DFT results

1. Al4 Cu2 Ni1 (#65): BEEF-vdW calculated VBM–CBM gap 0.0 eV
2. Ti2CdI4 (C2/m), +1.6% biaxial strain in the (001) plane: r²SCAN unit-cell edge length a 20.29 Å, b-axis lattice constant 3.794 Å, c 6.649 Å, crystallographic density D_x 4.646 g/cm^3, avg. NN distance r_NN 2.941 Å, distance from cadmium to the closest atom in its first coordination shell 3.794 Å
3. Fe2 Ni1 Pt1 Sn4 V4 (#82): HSE06 calculated VBM–CBM gap 0.8 eV
4. YScZnIn (P-43m): PET-MAD-S 1.6 (machine-learned potential) transverse sound velocity v_t of the polycrystalline aggregate 2.251 km s⁻¹, Debye temperature derived from elastic moduli 265.2 K
5. CoPdNi (Imm2): MACE-MPA-0 (machine-learned potential) (remark: without LO-TO splitting) highest-frequency Γ mode without LO–TO splitting 210 cm^-1
6. La1 N4 Rb2 Re1 (#82), using the K2LaReN4 cell parameters: r²SCAN calculated VBM–CBM gap 2.3 eV
7. S7 Y2 Zr2 (#227): MS0 formation energy from the elements -1.8 eV atom⁻¹
8. Cd2 Mg3 Te6 Zn1 (#115): PET-MAD-S 1.6 (machine-learned potential) formation energy from the elements -0.8 eV atom⁻¹